BaCuZn₃ (#63) by r²SCAN → plasma frequency ωp 4.21 eV, square root of the mean-square Fermi velocity 4.79 ×10⁵ m/s, product of resistivity and mean free path 14.4 ×10⁻¹⁶ Ω m², ħω_p,min 4.13 eV, maximum plasma frequency 4.25 eV, figure of merit ρλ along the optimal transport axis 14.0 ×10⁻¹⁶ Ω m²
ZrTeSe (#186) by r2SCAN+rVV10 → mean atomic volume 29 A^3/atom